crystal, space group, case, method, average volume per atom [Å³ per atom]
FrB3O5, #19, -, r²SCAN, 14.0
BaBiPo3, #11, without spin polarization, r2SCAN+rVV10, 38.7